DFT results

| compound | space group | system | method | IP [eV] |
|---|---|---|---|---|
| LaInOSe2 | P4/nmm | (100) surface, 6.1 Å film | HLE17 | 5.45 |